First-principles data

At the DFT code (r2SCAN) level, magnesium-doped CuGaO$_{2}$ with a dopant concentration of 10^20.7 cm⁻³, grown at 1100 °C with anion and copper shares of 0.65 and 1 respectively (remark: a lower limit) shows a log10 of the solubility per cm³ of 21.50.
At the HSE (33% exact exchange) defect and phase energies with PBEsol corrections in mass action level, 10^18.5 cm⁻³ Si-doped GaSb from growth at 400 °C and anion share 0.67 shows a log10 of the solubility per cm³ of 17.84 and a supersaturation of 0.159 eV.
At the VASP (PBEsol) level, GaAs co-doped with 10^17 cm⁻³ Mg and 10^15 cm⁻³ O and grown at 800 °C with an anion share of 0 (remark: an upper limit) shows a log10 of the solubility per cm³ of 10.00.
According to HSE06 defect and phase energies in mass-action equilibrium, GaSe co-doped with 10^18.3 cm⁻³ Cd and 10^20.3 cm⁻³ O and grown at 900 °C with an anion share of 1 has a log10 of the solubility per cm³ of 17.40 and a supersaturation of 0.361 eV.